At the r2SCAN level, Hf4InC3 [P63/mmc] shows a surface energy of the lowest termination of the easiest face at the C-rich limit of 0.90 J/m² and a work function of the lowest termination of the easiest face at the C-rich limit of 4.20 eV.